Simulation summary

Calculations on the silicon–vacancy complex (Si_Al–V_Al) in alpha-Al2O3 (R-3c) (charge +1, spin 3/2, about C3 symmetry, nucleus: Al with 6 O at 1.84 to 1.99 Å, 1.87 Å from the atom with the most spin, mean of 3 alike) with r2SCAN on HSE06 geometries (remark: the ground state is unsure) yield a quadrupole coupling constant CQ(²⁷Al) of -1.70 MHz and a spin density integrated over the atom's Voronoi cell of -0.005 electrons.
Calculations on an aluminum–nitrogen divacancy (V_Al–V_N) in AlN (aluminum nitride) (charge +1, spin 1/2, about C1 symmetry, nucleus: Al with 4 N at 1.88 to 1.90 Å, 4.62 Å from the atom with the most spin) with r2SCAN on HSE06 geometries yield a quadrupole coupling constant CQ(²⁷Al) of 1.80 MHz and a spin density integrated over the atom's Voronoi cell of 0.004 electrons.